Calculated properties

wet-etch step in which aqueous HF breaks the In-O bond of In(OH)2(H2O)-OZn(OH)(H2O)2 (cluster model of an IGZO- or ITO-type oxide of In, Ga, Zn or Sn), 1 M etchant, 3 more waters treated explicitly, bond from the metal to the incoming group forms first by ωB97M-V/SMD//B3LYP-D4 (remark: this method missed its lab check; includes the metal's uptake of water; the metal may hold too few waters; forms with a further bridge, which can be much lower, were left out) → electronic energy of the first transition state relative to the separated reactants (In-F forms) -93.7 kJ/mol, electronic energy of the intermediate relative to the separated reactants (with the bond whole and a new group other than water on the metal) -114.0 kJ/mol, electronic energy of the second transition state relative to the separated reactants (In-O breaks) -78.1 kJ/mol
Hf-O bond breaking by HF(aq) plus H3O⁺(aq) in HfO2 modeled as a HfF3-OHf(OH)3 cluster, route starting with metal binding of the new group, in 1 M pre-associated etchant with 3 extra explicit solvent waters by ωB97M-V/SMD//B3LYP-D4 (remark: this method missed its lab check; includes the metal's uptake of water; the metal may hold too few waters; forms with a further bridge, which can be much lower, were left out) → electronic energy of the first transition state relative to the separated reactants (Hf-F forms) -222.1 kJ/mol, electronic energy of the intermediate relative to the separated reactants (with the bond whole and a new group other than water on the metal) -293.8 kJ/mol, electronic energy of the second transition state relative to the separated reactants (Hf-O breaks) -246.2 kJ/mol, electronic energy of the product complex relative to the separated reactants -270.0 kJ/mol
aqueous cleavage of the Ge-Ge bond of GeH2-Ge on an edge of a ten-atom cage cut from germanium and capped with H, as on a (100) face (a cluster model of germanium) by water, in neat water with 3 additional explicit waters, direct route without adduct formation by ωB97M-V/SMD//B3LYP-D4 (remark: this method missed its lab check; no saddle was found, so a constrained structure stands in for it) → electronic energy of the first transition state relative to the separated reactants (Ge-O forms, Ge-Ge breaks and H transfer) 126.7 kJ/mol